DFT results

the transition state of the gas-phase silylation MoCl4 + SiH4 → Mo(SiH3)Cl3 + HCl, triplet path; ωB97X-D3(BJ); imaginary-mode wavenumber (magnitude) 796 cm^-1; additional inter-reactant Mo–H bond distance 1.84 Å; Mo–H Mayer BO (additional inter-reactant bond) 0.28; Hirshfeld charge of the first reactant fragment -0.11 e; fragment spin population of reactant 1 1.97
wurtzite-structure GaN with 8.33% of its cation sites occupied by Lu, (0001)-oriented film at -1% biaxial strain, single Ga44Lu4N48 special quasirandom structure; r2SCAN+rVV10 (remark: not checked against measurements); unit-cell dimension a 3.189 Å; c-axis lattice parameter 5.237 Å
indium gallium zinc oxide [P2/m], Ag interstitial defect, ordered cations, minimum-energy point on the diffusion path; DD-r2SCAN (remark: a rival form or path lies close; not checked against measurements); algebraically smallest eigenvalue of P_ij, the elastic dipole tensor, in the +1 charge state with E_F at the valence-band edge (positive if the crystal expands) 18.5 eV; intermediate principal value of the force dipole tensor (elastic dipole, positive for dilation of the crystal) in the +1 charge state, E_F at the valence band top 20.3 eV; largest principal value of the elastic dipole tensor in charge state +1 with the Fermi level at the VBM (positive for lattice expansion) 33.3 eV
reaction HF + Si(NH2)3(NHSiF3) → SiF3(NH2) + SiF(NH2)3 in aqueous solution, 1 M undissociated species in pure water, implicit solvent only; PBE0-D3(BJ)/SMD//B3LYP-D4 (remark: checked against only a few measurements; the continuum hydrates HF too weakly); G(products) − G(reactants) at 25 °C -80.5 kJ/mol
loss of one H atom from adsorbed BH3 to the Mo(110) surface, leaving BH2* and H*, at an oxygen precoverage of 8.0 atoms per nm², 1.12 nm² surface supercell; harmonic transition-state theory on optB88-vdW//rev-vdW-DF2 (remark: the same calculation in rev-vdW-DF2 missed its lab check on clean surfaces' barriers); log10(k_rev/s⁻¹) at 300 °C, per site at unit coverages 8.9
amorphous In-Ga-Zn oxide (In:Ga:Zn = 1:2:1), H atom (neighbours Ga at 1.59 Å (which has 3 O), In at 1.97 Å (5 O); nearest O at 2.64 and 2.69 Å) at an O vacancy holding one H (charge 0; as H on metal; the missing O was bonded to 1 In and 2 Ga; nearest metals Ga at 1.9 Å, In at 2.1 Å, Ga at 2.6 Å, Zn at 2.7 Å and In at 3.3 Å); HSE06 on r2SCAN geometries (remark: a learned potential made the glass; this form is never the stable one in HSE06); s contribution to the local spin moment in the PAW sphere 0.002 electrons
aqueous conversion of [Bi(C3H4N2)(OH)(H2O)4]²⁺ (pentagonal pyramidal, singlet, ligand bound by 1 ring N, protonated at ring N) to [Bi(C3H4N2)(OH)(H2O)3]²⁺ (square pyramidal, singlet, ligand bound by 1 ring N, protonated at ring N), balanced by liquid water; ligand, in any protonation state: pyrazole; PBE0-D3(BJ)/SMD//B3LYP-D4 with no outer waters (remark: not checked against measurements); ΔG°(25 °C) -2.7 kJ/mol
a free-standing (-111) film of 6 cation layers cut from monoclinic (P21/c) HfO2, bare, doped with 1 Ce for Hf per 44 Å² cell, dopants in the outermost cation layer; PBEsol on r2SCAN+rVV10 geometries (remark: not checked against measurements); solution energy (taking up fluorite CeO2 and giving off monoclinic HfO2) -0.174 eV per Ce; E_vac offset change vs. undoped film (dopant-side face − far face) -0.48 eV